Simulation summary

* clean Ir(111), ordered monolayer of the thiol C11H25NS (R-SH → RS* + ½ H2, R = 11-aminoundecyl), Γ = 5.24 molecules nm⁻², 1/cell: BEEF-vdW on rev-vdW-DF2 geometries (remark: this kind of calculation missed its lab check; such changes were mostly too negative) change in work function on coating -2.47 eV
* amorphous In-Zn oxide (In:Zn = 1:2), O atom (bonded to 2 In and 2 Zn; 3.50 Å from the defect) at an O vacancy (charge 0; the missing O was bonded to 3 In and 2 Zn; nearest metals Zn at 1.6 Å, In at 1.9 Å, In at 2.4 Å, Zn at 2.4 Å and In at 2.7 Å): r2SCAN (remark: not checked against measurements; a learned potential made the glass; includes a lasting rearrangement of the glass; with the core hole its sign may differ) initial-state O 1s binding-energy shift (relative to its element's mean in the defect-free film) -0.05 eV, initial-state O 1s binding-energy shift (relative to the same atom without the defect) -0.01 eV
* near-interface C dangling-bond defect (three Si neighbors) in the polar-face SiO₂/4H-SiC stack after substitution of Al for the undercoordinated atom, in the 4H-SiC, 0.9 Å away from interface 2 with SiO₂, C face (0001̄): HSE06 (remark: one site in one model; its depth differs with its charge) net spin moment (charge state +2) 0.00 μB, length of the Al atom's shortest bond, to O (charge state +2) 2.013 Å, intrinsic atomic orbital (IAO) charge of the Al atom (charge state +2) 0.48 e
* α-quartz SiO₂(0001) with 9.7 geminal silanols per nm², band of the bend of OH bonded to Si (mixed with the rock of CH3 bonded to Si; the lower in wavenumber of 2 such; one mode per cell) at the reacting site after the step O-H* + SiMe3(NMe2) → O-SiMe3* + HNMe2, 1.4 nm² supercell: rev-vdW-DF2 (remark: not checked against measurements; the product may have lower forms) infrared intensity (per cell, field normal to the surface) 16 km/mol
* α-quartz GeO2 [P3121], Mg on Ge's site, charge +1, spin 3/2, about C2 symmetry, nucleus: O with 1 Ge at 1.82 Å and 1 Mg at 1.97 Å, with the most spin, mean of 2 alike: HSE06 (remark: a lower, rearranged state exists; the ground state is unsure) isotropic ¹⁷O hyperfine coupling a -14.6 MHz, axial ¹⁷O hyperfine coupling b (A∥ = a + 2b) -44.6 MHz, quadrupole coupling eQVzz/h of ¹⁷O -14.7 MHz, field-gradient asymmetry η 0.61, net spin on the atom (in its Voronoi cell) 0.918 electrons, net s spin on the atom (in its PAW sphere) 0.012 electrons
* H-terminated Ge(100)-(2×1) (one H per dimer atom), F atom (bonded to Ge of the surface; 0.7 Å above the adsorbate-free surface's top heavy atom) of reacted ClF3 (split into ClF (on H) and 2 × F (on Ge)), at a coverage of 0.78/nm²: PBEsol ΔSCF on r2SCAN+rVV10 geometries (remark: not checked against measurements; other products may be lower) core-level F 1s binding-energy shift (relative to F bonded to Cl in gaseous ClF3, a mean over 3 such atoms) -4.11 eV
* indium gallium oxide (amorphous, 1 In per 2 Ga), O atom (bonded to 3 Ga at 1.85 to 2.10 Å), quenched, defect-free, sample ID 7: r2SCAN (remark: such values missed their lab check; a learned potential made the glass) quadrupole coupling C_Q of ¹⁷O 4.76 MHz, field-gradient asymmetry η 0.47
* the aqueous cleavage of the Si-N bond of SiH(OH)2-NHSiH3 (a cluster model of silicon nitride) by H2PO4⁻, 3 further explicit waters, etchant at 1 mol/L, an alternative to the lowest path found, associative path: LC-ωPBE-D3(BJ)/SMD//B3LYP-D4 (remark: this method missed its lab check; rough, as a constrained structure stands in for a saddle; ωB97M-V's Si-N barriers are far below those from measured etch rates) Gibbs energy barrier at 25 °C (largest rise from the reactants or any minimum reached first) 61.1 kJ/mol
* OsAl [#221], I bound to the Al vacancy: r2SCAN+rVV10 on rescaled r2SCAN geometries (remark: not checked against measurements; the lowest interstitial has a host atom off its site, which may take a high barrier to reach; the small cell strains the interstitial, raising its energy; the lone vacancy reconstructs, with one Os atom moved from its own site to a site of Al) log10 of the vacancies per host atom needed to trap half of the I (100 °C) -119.1, log10 of the vacancies per host atom needed to trap half of the I (400 °C) -65.3, log10 of the vacancies per host atom needed to trap half of the I (800 °C) -40.3
* gas-phase reaction e + MgCl(NiPr₂) → NiPr₂⁺ + MgCl⁻ + e (ion-pair formation, rearranged cation): r2SCAN-D4//ωB97X-D3(BJ) (remark: not checked against measurements) thermochemical threshold energy at 0 K 6.18 eV
* chlorine substituting for oxygen in amorphous indium zinc oxide with In:Zn = 1:5, at the oxygen site bound to zinc at 2.00 and 2.11 Å and to indium at 2.15 and 2.21 Å prior to defect formation: r2SCAN (remark: a learned potential made the glass; not checked against measurements; one site in one model; may include the glass's own relaxation) Fermi level, counted upwards from the conduction band minimum, at which the ion takes two electrons and parts into a neutral O vacancy and a distant ion (charge +1) 0.83 eV
* interstitial H in amorphous In-Mg-Zn oxide (In:Mg:Zn = 3:1:2): HSE06 (remark: a learned potential made the glass; not checked against measurements; leaves out levels buried in the valence band; some of its traps are shallow in r2SCAN, and may ionise in a larger cell) standard deviation over sites of the filled Kohn-Sham defect level (charge -1, as a hydroxyl beside two trapped electrons) 0.34 eV